{"compound": "Zn5HgS4Se2", "space_group": "Cm, #8", "system": "(001) biaxial strain, ε = +0.5%", "method": "Stillinger-Weber (force field)", "cell volume per atom [Å³ per atom]": 21.9}